DFT results

bare (111) face of copper, (cyclopentadienyl)tris(dimethylamido)hafnium adsorbed, supercell area of 0.88 nm² by r2SCAN+rVV10 (remark: crowded by its periodic images) => shortest N–Cu distance between the molecule and the surface (N in the molecule, Cu in the surface) 2.24 Å, shortest Hf–Cu distance between the molecule and the surface (Hf in the molecule, Cu in the surface) 3.09 Å, maximum fractional increase in the molecule's Hf-N bond length upon adsorption 4 %, net Bader charge of the adsorbed molecule 0.00 e